compound & case & functional & remark & result \\
\hline
Ag(111) (clean surface) & ordered monolayer of the phosphonic acid C12H11O3P (R-PO(OH)2 → RPO3H* + ½ H2, R = biphenyl-4-yl), areal density 3.97 nm⁻², 2-molecule supercell & rev-vdW-DF2 & this kind of calculation missed its lab check & monolayer thickness (from the uncoated surface's top atom to the molecules', not counting H) 10.3 Å \\
4H-SiC & $\mathrm{Si_{C}}$-$\mathrm{V_{C}}$ associate, C(h) and C(k) sites, total magnetization 0 μ_B (q = 0) and 1 μ_B (q = -1) & HSE06 hybrid DFT & from an extrapolated curve; such barriers missed their lab check, and real ones can be far lower & classical capture barrier from the configuration-coordinate curves (hole capture at charge -1) 2.48 eV \\
sinoite (Si$_2$N$_2$O) & $\mathrm{N_{O}}$-$\mathrm{N_{O}}$ associate, ground-state configuration in each charge state & DD-r²SCAN & not checked against measurements & relaxation volume (charge +1, Fermi level at the valence band top) 8.1 Å³; relaxation volume (charge +1, Fermi level at the conduction band bottom) 18.3 Å³ \\
reaction Ti(CH$_3$)Cl$_3$* + H* → Ti(CH$_3$)Cl$_2$* + HCl* on the N/Ti-terminated TiN(100) surface & - & optB88-vdW//rev-vdW-DF2 & the same calculation in rev-vdW-DF2 missed its lab check; freeing the products takes more than this barrier; the path's real top is probably higher; only an estimate, as no saddle converged; a reactant or product has no intact minimum & activation barrier from the separately adsorbed reactants 2.19 eV \\